## low-density amorphous structure of InGaZnO₄ at 5.24 grams per cubic centimetre, O atom (of a hydroxyl; neighbours In at 2.12 Å (which has 5 O), Zn at 2.19 Å (5 O), In at 2.32 Å (5 O); H at 0.967 Å; 0.97 Å from the defect) at interstitial H (charge -1; as a hydroxyl; nearest metals Zn at 2.4 Å, In at 2.7 Å, Zn at 2.8 Å, In at 2.9 Å and In at 2.9 Å)
r²SCAN results
remark: such values missed their lab check; a learned potential made the glass; it may ionize in a larger cell; metals trap two of the electrons, and in HSE06 such forms are almost never as stable as charge +1
C_Q (e²qQ/h) of ¹⁷O: -6.66 MHz
EFG asymmetry parameter η: 0.60